Q: What does PBEsol+SOC give for Rh2Co3 [R-3m]?
A: The net magnetization is 1.25 μB/atom.

Task: estimate the DFT-PBEsol result for Ag2SbTe2Se [Cmc2_1] (remark: without LO-TO splitting).
Answer: highest Γ-point phonon frequency 209 cm-1